Relaxed structures from a DFT study of these cases:
- an O vacancy with added H near the interface of monoclinic HfO2(001) on amorphous SiO2
- an O vacancy near the interface of monoclinic HfO2(001) on amorphous SiO2

They can include metastable forms and reference structures, such as a clean host or a free molecule. Learned potentials proposed many of the starting structures, and made any amorphous part.

A periodic cell (HHf50O177Si39, net moment 1 μB), relaxed in HSE06:
267
Lattice="11.4649 0 0 0.1224 11.5557 0 0 0 26.6217" pbc="T T T"
O 10.497 1.838 0.11
O 0.526 4.088 0.059
O 2.876 8.654 0.095
O 7.941 8.844 0.112
O 3.455 11.333 0.105
O 1.183 6.742 0.223
O 6.15 4.163 0.315
O 2.778 2.307 0.518
O 9.633 5.303 0.535
O 0.587 9.313 0.519
O 7.457 0.274 0.611
Hf 5.692 11.418 0.675
O 5.456 7.034 0.755
Hf 3.548 6.794 0.948
Hf 9.996 9.023 0.98
Hf 0.781 2.242 1.229
Hf 7.75 4.5 1.256
Hf 9.121 0.8 1.409
Hf 4.719 3.204 1.395
Hf 0.124 5.595 1.593
Hf 2.403 10.107 1.561
Hf 6.816 8.009 1.684
O 1.191 0.324 1.784
O 8.308 2.698 1.819
O 3.611 4.918 1.765
O 5.852 9.752 1.897
O 10.625 7.362 2.014
O 5.461 1.458 2.361
O 10.121 10.701 2.401
O 0.902 3.785 2.549
O 7.737 6.18 2.47
O 3.278 8.364 2.572
O 10.816 1.755 2.742
O 8.612 8.678 2.728
O 6.298 4.03 2.832
O 1.664 6.278 2.836
O 3.843 10.967 2.805
O 3.539 2.867 3.23
O 10.319 5.126 3.237
O 8.131 0.564 3.279
O 1.24 9.747 3.276
O 5.877 7.594 3.49
Hf 0.209 0.011 3.658
Hf 7.142 2.301 3.688
Hf 2.616 4.632 3.703
Hf 9.489 6.979 3.72
Hf 4.83 9.362 3.758
Hf 3.965 1.068 4.035
Hf 1.761 7.943 4.138
Hf 8.659 10.312 4.104
Hf 10.851 3.363 4.162
Hf 6.312 5.705 4.182
O 1.929 0.807 4.412
O 8.849 3.042 4.519
O 4.316 5.404 4.486
O 6.649 10.03 4.478
O 11.219 7.57 4.577
O 5.854 1.34 5.03
O 10.535 10.569 5.048
O 1.297 3.653 5.105
O 8.213 5.945 5.126
O 3.634 8.27 5.163
O 11.145 1.479 5.339
O 6.605 3.804 5.388
O 2.061 6.091 5.422
O 8.95 8.398 5.387
O 4.382 10.735 5.372
O 3.588 2.064 5.901
O 1.358 8.979 5.929
O 8.271 11.322 5.919
O 10.491 4.392 5.963
O 5.951 6.622 6.05
Hf 1.586 1.753 6.284
Hf 6.283 10.964 6.314
Hf 8.479 4.064 6.356
Hf 3.921 6.38 6.381
Hf 10.848 8.629 6.354
Hf 9.894 0.43 6.711
Hf 5.312 2.785 6.699
Hf 0.765 5.078 6.796
Hf 7.693 7.362 6.804
Hf 3.1 9.669 6.756
O 2.125 11.456 7.031
O 8.953 2.239 7.147
O 4.363 4.563 7.143
O 6.731 9.143 7.142
O 11.3 6.867 7.25
O 6.188 1.081 7.645
O 10.858 10.291 7.643
O 1.641 3.366 7.713
O 8.56 5.664 7.78
O 3.992 7.976 7.771
O 0.086 1.299 7.944
O 7.014 3.632 7.995
O 2.436 5.93 8.045
O 4.802 10.53 7.97
O 9.338 8.199 8.061
O 8.79 0.068 8.513
O 4.267 2.475 8.513
O 1.992 9.322 8.511
O 11.141 4.706 8.62
O 6.655 7.039 8.689
Hf 7.883 1.857 8.905
Hf 1.066 11.125 8.868
Hf 3.307 4.241 8.978
Hf 5.66 8.797 8.983
Hf 10.224 6.513 9.085
Hf 4.655 0.668 9.24
Hf 0.149 2.895 9.374
Hf 7.096 5.202 9.439
Hf 9.353 9.842 9.377
Hf 2.485 7.586 9.467
O 2.674 0.328 9.612
O 7.327 9.57 9.804
O 9.622 2.421 9.867
O 5.098 4.901 9.86
O 0.528 7.08 9.934
O 11.24 10.13 10.188
O 6.524 0.784 10.252
O 2.008 3.194 10.299
H 4.865 10.272 10.345
O 8.953 5.349 10.407
O 4.425 7.739 10.382
O 7.315 3.256 10.526
O 0.452 0.988 10.553
O 2.845 5.601 10.65
O 9.698 7.878 10.751
O 4.299 1.649 11.039
O 2.118 8.778 11.129
O 8.98 10.945 11.142
O 11.242 3.857 11.253
Hf 2.318 1.193 11.521
O 6.724 6.135 11.532
Hf 9.209 3.595 11.581
Hf 4.726 5.896 11.642
Hf 0.136 8.208 11.728
Hf 7.116 10.354 11.733
Hf 6.121 2.146 11.793
Hf 10.767 11.507 11.837
Hf 3.943 9.405 11.876
Hf 1.548 4.575 12.025
O 3.076 11.105 12.235
Hf 8.453 6.968 12.433
O 5.029 3.851 12.479
O 1.472 6.819 12.599
O 7.729 8.765 12.564
O 11.044 9.807 12.702
O 9.648 1.622 12.81
O 2.544 2.878 12.834
O 7.21 0.642 12.902
O 7.618 3.039 13.026
O 4.027 7.64 12.986
O 9.364 4.901 13.097
O 5.445 10.521 13.063
O 0.728 0.609 13.15
O 10.509 7.019 13.206
O 3.296 5.332 13.292
Si 3.992 3.132 13.53
O 4.78 1.607 13.57
Si 8.256 1.683 13.649
Si 2.735 6.833 13.601
O 0.482 4.716 13.666
Si 10.604 5.522 13.959
Si 5.023 0.074 14.221
O 1.627 9.789 14.268
O 8.092 6.827 14.41
Si 0.832 11.236 14.464
O 10.788 10.964 15.044
O 3.9 11.084 15.042
O 3.897 3.475 15.061
O 2.343 7.378 15.073
O 8.198 1.668 15.272
O 6.117 0.255 15.382
Si 1.655 8.773 15.541
O 10.424 5.319 15.558
O 9.005 9.026 15.572
O 1.487 0.364 15.734
Si 8.25 7.592 15.799
O 0.116 8.62 15.984
Si 10.378 9.723 16.015
Si 6.889 1.379 16.234
Si 2.904 11.118 16.297
O 6.008 2.736 16.445
O 6.795 7.827 16.436
Si 4.61 3.571 16.491
O 2.509 9.577 16.67
O 4.769 5.151 16.764
O 9.042 6.821 17.014
Si 10.273 5.785 17.096
O 3.543 2.966 17.529
O 10.246 10.295 17.503
O 3.419 0.322 17.555
O 0.17 6.508 17.581
O 7.207 0.762 17.69
O 4.592 7.693 17.664
Si 6.101 8.299 17.796
Si 4.216 6.134 17.931
O 6.333 9.885 17.876
O 2.641 5.979 18.149
O 10.04 4.625 18.243
Si 3.088 1.683 18.376
O 1.516 1.702 18.706
Si 7.046 11.07 18.713
Si 1.215 6.336 18.791
Si 10.08 10.571 19.069
O 5.01 5.637 19.245
O 6.67 7.685 19.197
O 10.762 0.359 19.436
O 8.485 10.685 19.367
O 1.327 7.692 19.64
O 3.989 1.706 19.697
Si 10.731 4.348 19.715
O 0.673 5.151 19.746
Si 0.404 1.446 19.859
O 10.762 9.376 19.926
O 5.971 11.377 19.874
O 11.039 2.807 20.033
Si 6.158 6.418 20.057
O 7.399 5.443 20.332
Si 0.736 8.898 20.504
O 1.839 10.095 20.462
Si 4.837 0.77 20.691
O 9.807 4.843 20.95
O 1.206 0.969 21.204
O 5.844 1.707 21.521
O 5.465 6.812 21.476
Si 8.338 5.002 21.568
Si 2.22 11.209 21.589
O 3.823 11.521 21.557
O 5.229 4.189 21.991
O 0.552 8.466 22.058
O 7.753 3.586 22.16
Si 6.251 2.994 22.38
Si 5.036 5.695 22.564
O 8.301 6.183 22.699
O 1.736 10.584 23.025
O 3.543 5.824 23.104
Si 0.753 9.321 23.413
O 6.055 2.472 23.908
O 6.002 5.838 23.852
Si 7.396 6.606 23.992
O 10.787 9.815 23.951
O 10.137 0.699 24.337
O 7.12 8.168 24.256
O 11.242 2.982 24.424
O 1.703 4.685 24.367
O 8.289 10.406 24.494
O 3.527 1.433 24.596
Si 3.215 5.178 24.56
O 1.332 8.398 24.604
O 10.704 5.495 24.767
Si 9.814 10.763 24.803
Si 4.802 2.434 24.904
O 4.135 3.892 24.93
Si 0.33 4.358 25.072
Si 11.097 1.61 25.214
O 8.144 6.029 25.312
Si 7.28 9.414 25.295
O 1.131 1.074 25.683
O 3.447 6.223 25.71
O 5.952 10.202 25.716
Si 9.682 6.212 25.785
Si 2.765 1.1 25.99
O 10.143 7.717 26.019
Si 1.379 8.22 26.202
O 5.205 1.838 26.375
O 9.975 10.762 26.419

A periodic cell (HHf50O177Si39, charge -1), relaxed in HSE06:
267
Lattice="11.4649 0 0 0.1224 11.5557 0 0 0 26.6217" pbc="T T T"
O 10.505 1.843 0.115
O 0.526 4.099 0.068
O 2.877 8.664 0.096
O 7.943 8.85 0.115
O 3.464 11.345 0.104
O 1.182 6.751 0.224
O 6.165 4.179 0.322
O 2.779 2.321 0.516
O 9.633 5.316 0.534
O 0.588 9.324 0.521
O 7.462 0.284 0.612
Hf 5.696 11.43 0.698
O 5.454 7.053 0.758
Hf 3.548 6.807 0.965
Hf 9.999 9.033 0.992
Hf 0.785 2.254 1.242
Hf 7.759 4.51 1.274
Hf 9.123 0.811 1.421
Hf 4.734 3.217 1.41
Hf 0.127 5.608 1.609
Hf 2.41 10.119 1.567
Hf 6.819 8.014 1.698
O 1.201 0.337 1.781
O 8.319 2.708 1.824
O 3.625 4.929 1.768
O 5.865 9.763 1.904
O 10.626 7.373 2.017
O 5.469 1.463 2.361
O 10.125 10.71 2.397
O 7.74 6.191 2.479
O 0.908 3.797 2.557
O 3.286 8.376 2.572
O 10.822 1.765 2.746
O 8.616 8.687 2.733
O 6.305 4.035 2.841
O 1.678 6.287 2.833
O 3.856 10.978 2.8
O 3.548 2.878 3.229
O 10.322 5.139 3.24
O 8.137 0.575 3.282
O 1.245 9.759 3.266
O 5.878 7.603 3.496
Hf 0.218 0.025 3.665
Hf 7.155 2.315 3.709
Hf 2.627 4.643 3.717
Hf 9.49 6.994 3.741
Hf 4.838 9.375 3.772
Hf 3.975 1.078 4.045
Hf 1.77 7.956 4.145
Hf 8.662 10.321 4.118
Hf 10.861 3.378 4.179
Hf 6.319 5.717 4.206
O 1.938 0.819 4.409
O 8.86 3.058 4.523
O 4.325 5.406 4.498
O 6.654 10.039 4.483
O 11.227 7.578 4.576
O 5.86 1.36 5.031
O 10.541 10.592 5.039
O 1.313 3.668 5.109
O 8.22 5.963 5.134
O 3.641 8.283 5.168
O 11.16 1.499 5.337
O 6.618 3.819 5.396
O 2.073 6.107 5.426
O 8.961 8.417 5.394
O 4.387 10.75 5.369
O 3.596 2.081 5.898
O 1.361 9.01 5.899
O 8.275 11.342 5.915
O 10.507 4.407 5.967
O 5.954 6.634 6.059
Hf 1.597 1.766 6.295
Hf 6.288 10.966 6.336
Hf 8.489 4.094 6.375
Hf 3.926 6.388 6.409
Hf 10.858 8.636 6.365
Hf 9.896 0.453 6.71
Hf 5.323 2.794 6.716
Hf 0.786 5.092 6.816
Hf 3.1 9.678 6.767
Hf 7.676 7.394 6.855
O 2.13 11.47 7.024
O 8.97 2.266 7.146
O 4.381 4.571 7.158
O 11.319 6.872 7.243
O 6.73 9.168 7.153
O 6.209 1.094 7.647
O 10.852 10.314 7.627
O 1.655 3.371 7.718
O 8.574 5.677 7.789
O 3.99 7.995 7.774
O 0.094 1.311 7.94
O 7.024 3.645 8.002
O 4.805 10.568 7.959
O 2.463 5.942 8.06
O 9.37 8.205 8.056
O 8.799 0.092 8.501
O 4.271 2.465 8.511
O 1.902 9.307 8.451
O 11.16 4.713 8.625
O 6.657 7.044 8.71
Hf 7.897 1.881 8.909
Hf 1.065 11.127 8.86
Hf 3.319 4.246 9.002
Hf 10.251 6.524 9.094
Hf 5.592 8.841 9.071
Hf 4.677 0.666 9.256
Hf 0.161 2.898 9.382
Hf 9.354 9.861 9.361
Hf 7.095 5.225 9.462
Hf 2.553 7.66 9.495
O 2.682 0.33 9.597
O 7.378 9.535 9.756
H 3.859 9.562 9.818
O 9.64 2.43 9.868
O 5.114 4.829 9.891
O 0.549 7.1 9.922
O 6.55 0.806 10.244
O 11.249 10.133 10.184
O 2.017 3.171 10.307
O 8.977 5.352 10.411
O 4.52 7.542 10.433
O 0.454 0.986 10.548
O 7.342 3.254 10.537
O 2.843 5.56 10.672
O 9.704 7.868 10.758
O 4.311 1.658 11.043
O 8.978 10.958 11.12
O 2.094 8.74 11.166
O 11.254 3.86 11.261
Hf 2.323 1.185 11.505
O 6.752 6.06 11.547
Hf 9.22 3.603 11.585
Hf 7.068 10.373 11.639
Hf 4.73 5.871 11.662
Hf 0.14 8.185 11.728
Hf 6.135 2.156 11.795
Hf 3.966 9.405 11.767
Hf 10.764 11.488 11.824
Hf 1.562 4.563 12.05
O 3.089 11.084 12.183
Hf 8.443 6.977 12.399
O 7.606 8.722 12.449
O 5.036 3.806 12.535
O 1.463 6.795 12.613
O 11.032 9.794 12.703
O 9.655 1.6 12.814
O 2.545 2.852 12.847
O 7.201 0.635 12.888
O 7.631 3.03 13.037
O 4.029 7.659 12.972
O 0.74 0.603 13.134
O 9.358 4.895 13.111
O 5.452 10.467 13.055
O 10.505 7.013 13.208
O 3.302 5.342 13.313
Si 3.995 3.059 13.546
O 4.769 1.545 13.583
Si 8.258 1.661 13.638
Si 2.749 6.85 13.587
O 0.474 4.7 13.684
Si 10.601 5.521 13.957
Si 5.033 0.007 14.21
O 1.621 9.798 14.27
O 8.1 6.866 14.397
Si 0.841 11.247 14.454
O 3.871 3.425 15.073
O 2.344 7.388 15.067
O 3.917 11.026 15.052
O 10.8 10.984 15.05
O 8.194 1.64 15.266
O 6.124 0.208 15.379
Si 1.645 8.773 15.53
O 10.419 5.329 15.564
O 8.992 9.064 15.583
O 1.511 0.379 15.716
Si 8.253 7.617 15.786
O 0.101 8.616 15.966
Si 10.382 9.738 16.008
Si 6.883 1.346 16.218
Si 2.905 11.103 16.287
O 5.997 2.701 16.439
O 6.795 7.834 16.432
Si 4.603 3.542 16.487
O 2.475 9.577 16.681
O 4.765 5.124 16.757
O 9.046 6.851 17.009
Si 10.269 5.806 17.091
O 3.543 2.957 17.547
O 10.272 10.305 17.504
O 3.42 0.309 17.551
O 0.168 6.524 17.59
O 7.204 0.743 17.686
O 4.589 7.672 17.654
Si 6.093 8.289 17.789
Si 4.214 6.113 17.918
O 6.309 9.876 17.892
O 2.639 5.966 18.148
O 10.034 4.646 18.245
Si 3.085 1.664 18.374
O 1.511 1.683 18.704
Si 7.043 11.059 18.712
Si 1.217 6.34 18.791
Si 10.083 10.566 19.067
O 5.007 5.62 19.236
O 6.662 7.673 19.19
O 8.485 10.665 19.358
O 10.749 0.359 19.459
O 1.343 7.692 19.647
O 3.98 1.687 19.7
Si 10.727 4.356 19.71
O 0.669 5.159 19.749
Si 0.4 1.445 19.86
O 10.769 9.37 19.924
O 5.984 11.377 19.888
O 11.041 2.812 20.02
Si 6.149 6.407 20.049
O 7.392 5.437 20.33
Si 0.743 8.899 20.505
O 1.841 10.101 20.464
Si 4.839 0.766 20.696
O 9.803 4.841 20.95
O 1.207 0.975 21.206
O 5.838 1.716 21.522
O 5.453 6.809 21.465
Si 8.334 5.007 21.567
Si 2.221 11.214 21.593
O 3.826 11.518 21.566
O 5.224 4.195 21.998
O 0.558 8.47 22.06
O 7.749 3.593 22.164
Si 6.247 3.001 22.386
Si 5.032 5.702 22.568
O 8.298 6.199 22.687
O 1.735 10.59 23.026
O 3.543 5.836 23.112
Si 0.751 9.327 23.417
O 6.008 5.855 23.846
O 6.058 2.477 23.912
O 10.782 9.825 23.941
Si 7.401 6.624 23.989
O 10.142 0.707 24.34
O 7.121 8.185 24.255
O 11.245 2.99 24.433
O 1.709 4.687 24.376
O 8.289 10.416 24.496
O 3.532 1.448 24.601
Si 3.217 5.19 24.572
O 1.33 8.408 24.608
O 10.712 5.505 24.77
Si 9.815 10.771 24.806
Si 4.807 2.446 24.914
O 4.148 3.908 24.926
Si 0.334 4.366 25.084
Si 11.103 1.615 25.222
O 8.155 6.043 25.298
Si 7.28 9.427 25.306
O 1.138 1.075 25.675
O 3.448 6.234 25.719
O 5.954 10.216 25.724
Si 9.689 6.226 25.787
Si 2.769 1.111 25.995
O 10.148 7.731 26.016
Si 1.378 8.23 26.209
O 5.212 1.855 26.382
O 9.98 10.766 26.418

A periodic cell (Hf50O178Si39), relaxed in r2SCAN:
267
Lattice="11.4649 0 0 0.1224 11.5557 0 0 0 26.6217" pbc="T T T"
O 10.497 1.834 0.102
O 0.532 4.082 0.054
O 2.883 8.646 0.095
O 7.938 8.843 0.117
O 3.457 11.323 0.101
O 1.173 6.734 0.207
O 6.147 4.168 0.303
O 2.78 2.298 0.513
O 9.647 5.299 0.537
O 0.591 9.313 0.515
O 7.458 0.261 0.61
Hf 5.686 11.41 0.687
O 5.457 7.02 0.761
Hf 3.547 6.783 0.96
Hf 9.998 9.02 0.979
Hf 0.781 2.237 1.224
Hf 7.755 4.498 1.242
Hf 9.125 0.793 1.4
Hf 4.726 3.195 1.389
Hf 0.134 5.587 1.587
Hf 2.412 10.099 1.558
Hf 6.822 7.997 1.685
O 1.196 0.317 1.778
O 8.31 2.694 1.806
O 3.611 4.9 1.755
O 5.856 9.741 1.898
O 10.633 7.359 2.006
O 5.472 1.447 2.363
O 10.132 10.695 2.398
O 0.915 3.776 2.546
O 7.747 6.172 2.464
O 3.294 8.357 2.575
O 10.816 1.751 2.74
O 8.616 8.674 2.728
O 6.297 4.025 2.825
O 1.68 6.278 2.824
O 3.853 10.965 2.804
O 3.547 2.857 3.236
O 10.33 5.122 3.238
O 8.137 0.561 3.276
O 1.246 9.738 3.275
O 5.891 7.588 3.504
Hf 0.217 0.008 3.655
Hf 7.146 2.299 3.689
Hf 2.623 4.624 3.704
Hf 9.496 6.976 3.717
Hf 4.841 9.357 3.766
Hf 3.978 1.061 4.038
Hf 1.777 7.937 4.135
Hf 8.671 10.31 4.096
Hf 10.862 3.359 4.158
Hf 6.321 5.694 4.179
O 1.94 0.789 4.413
O 8.857 3.037 4.51
O 4.324 5.399 4.479
O 6.659 10.034 4.469
O 11.231 7.563 4.569
O 5.869 1.327 5.039
O 10.55 10.558 5.046
O 1.313 3.641 5.102
O 8.223 5.935 5.116
O 3.651 8.255 5.169
O 11.154 1.476 5.337
O 6.604 3.793 5.388
O 2.066 6.085 5.421
O 8.954 8.394 5.384
O 4.389 10.726 5.388
O 3.596 2.05 5.91
O 1.369 8.977 5.927
O 8.281 11.323 5.912
O 10.5 4.384 5.964
O 5.959 6.601 6.063
Hf 1.595 1.737 6.29
Hf 6.297 10.955 6.319
Hf 8.482 4.061 6.353
Hf 3.928 6.363 6.389
Hf 10.855 8.619 6.35
Hf 9.909 0.423 6.702
Hf 5.322 2.757 6.716
Hf 0.777 5.065 6.791
Hf 7.701 7.354 6.8
Hf 3.111 9.647 6.763
O 2.146 11.445 7.047
O 8.976 2.241 7.145
O 4.365 4.538 7.139
O 6.734 9.138 7.123
O 11.316 6.857 7.24
O 10.878 10.284 7.645
O 6.206 1.05 7.669
O 1.651 3.349 7.711
O 8.577 5.656 7.76
O 4.003 7.954 7.783
O 0.097 1.287 7.95
O 7.017 3.617 7.995
O 9.355 8.197 8.05
O 4.788 10.505 8.014
O 2.438 5.916 8.051
O 8.799 0.068 8.487
O 4.278 2.442 8.536
O 1.992 9.294 8.511
O 11.16 4.709 8.627
O 6.685 7.036 8.707
Hf 7.908 1.858 8.903
Hf 1.087 11.112 8.879
Hf 3.314 4.216 8.982
Hf 5.669 8.805 8.992
Hf 10.226 6.512 9.077
Hf 4.686 0.619 9.288
Hf 0.16 2.892 9.371
Hf 7.095 5.199 9.438
Hf 9.389 9.851 9.353
Hf 2.489 7.563 9.474
O 2.705 0.266 9.654
O 7.389 9.549 9.757
O 9.635 2.424 9.872
O 5.086 4.887 9.858
O 0.516 7.112 9.938
O 11.265 10.108 10.204
O 6.56 0.773 10.29
O 2.017 3.183 10.303
O 8.976 5.34 10.36
O 4.452 7.755 10.397
O 0.466 0.986 10.543
O 7.324 3.247 10.525
O 2.839 5.607 10.653
O 9.661 7.901 10.768
O 4.312 1.658 11.067
O 2.153 8.818 11.118
O 8.981 11.037 11.072
O 11.244 3.856 11.26
Hf 2.322 1.185 11.537
O 6.742 5.99 11.512
Hf 9.208 3.631 11.576
Hf 7.063 10.493 11.579
Hf 4.73 5.888 11.654
Hf 0.124 8.265 11.729
Hf 10.627 0 11.829
Hf 6.125 2.196 11.811
Hf 3.967 9.421 11.868
Hf 1.546 4.586 12.031
O 6.856 8.439 12.219
O 3.065 11.093 12.266
Hf 8.411 7.024 12.413
O 5.009 3.86 12.514
O 1.462 6.87 12.581
O 10.994 9.857 12.707
O 9.657 1.668 12.82
O 2.525 2.884 12.845
O 8.047 9.126 12.82
O 7.214 0.7 12.884
O 7.631 3.101 13.048
O 9.332 5.036 13.031
O 4.036 7.655 12.987
O 5.462 10.557 13.031
O 0.732 0.647 13.138
O 10.498 7.126 13.231
O 3.266 5.359 13.295
O 4.762 1.609 13.607
Si 3.97 3.118 13.555
O 0.441 4.775 13.644
Si 2.723 6.87 13.59
Si 8.259 1.728 13.655
Si 10.579 5.613 13.937
Si 5.031 0.064 14.224
O 1.599 9.815 14.258
O 8.05 6.922 14.382
Si 0.839 11.282 14.459
O 3.93 11.018 15.05
O 3.846 3.494 15.078
O 2.318 7.404 15.068
O 10.795 11.029 15.054
O 8.196 1.696 15.279
O 6.136 0.249 15.377
O 10.372 5.372 15.53
Si 1.618 8.796 15.532
O 8.965 9.113 15.588
O 1.534 0.411 15.705
Si 8.223 7.668 15.788
O 11.536 8.645 15.958
Si 10.362 9.78 16.011
Si 6.88 1.391 16.232
Si 2.918 11.122 16.293
O 5.981 2.741 16.427
O 6.76 7.858 16.423
Si 4.588 3.586 16.496
O 2.458 9.6 16.678
O 4.772 5.167 16.763
O 9.025 6.891 16.997
Si 10.248 5.842 17.073
O 3.447 0.337 17.543
O 3.527 2.99 17.548
O 0.159 6.551 17.55
O 10.263 10.348 17.506
O 7.195 0.788 17.698
O 4.562 7.719 17.657
Si 6.071 8.328 17.788
Si 4.202 6.154 17.922
O 6.302 9.917 17.858
O 2.624 5.988 18.115
O 10.015 4.679 18.224
Si 3.083 1.687 18.376
O 1.505 1.675 18.694
Si 7.027 11.086 18.71
Si 1.205 6.374 18.761
Si 10.067 10.59 19.075
O 6.645 7.716 19.192
O 4.985 5.667 19.25
O 8.465 10.683 19.359
O 10.732 0.38 19.478
O 1.341 7.734 19.605
O 3.974 1.719 19.705
Si 10.718 4.386 19.691
O 0.656 5.197 19.724
Si 0.392 1.467 19.86
O 10.749 9.382 19.921
O 5.952 11.381 19.878
O 11.04 2.842 19.994
Si 6.144 6.445 20.057
O 7.391 5.472 20.326
Si 0.735 8.924 20.489
O 1.82 10.14 20.454
Si 4.825 0.782 20.698
O 9.801 4.867 20.939
O 1.196 1.014 21.216
O 5.844 1.715 21.521
O 5.464 6.83 21.488
Si 8.332 5.022 21.561
Si 2.202 11.243 21.596
O 3.81 11.542 21.573
O 5.219 4.198 21.98
O 0.567 8.474 22.043
O 7.75 3.601 22.148
Si 6.248 3.008 22.376
Si 5.032 5.702 22.567
O 8.299 6.192 22.708
O 1.715 10.607 23.029
O 3.54 5.834 23.109
Si 0.75 9.324 23.407
O 6.063 2.488 23.909
O 6 5.82 23.86
O 10.773 9.796 23.945
Si 7.389 6.598 24.006
O 10.135 0.689 24.326
O 7.106 8.161 24.267
O 11.244 2.976 24.415
O 1.702 4.689 24.363
O 8.279 10.404 24.498
O 3.536 1.426 24.591
Si 3.214 5.179 24.565
O 1.34 8.399 24.595
O 10.698 5.491 24.76
Si 9.809 10.754 24.8
Si 4.809 2.434 24.905
O 4.131 3.889 24.936
Si 0.328 4.354 25.066
Si 11.097 1.601 25.204
O 8.135 6.018 25.33
Si 7.271 9.411 25.302
O 1.131 1.055 25.668
O 3.451 6.225 25.716
O 5.939 10.198 25.721
Si 9.683 6.211 25.785
Si 2.763 1.089 25.981
O 10.137 7.723 26.006
Si 1.383 8.218 26.196
O 5.22 1.833 26.375
O 9.978 10.76 26.418
